First-principles data

NiAs2O6 (space group P-31m), neutral point defect Ni_i, 27 atoms/cell | DFT (PBE) | largest displacement magnitude among host-lattice atoms: 0.298 angstrom
W3Ge2Si4 (space group Fmm2), (010) surface, 6.9 Å film | DFT (PBEsol) | surface formation energy: 2.15 J/m2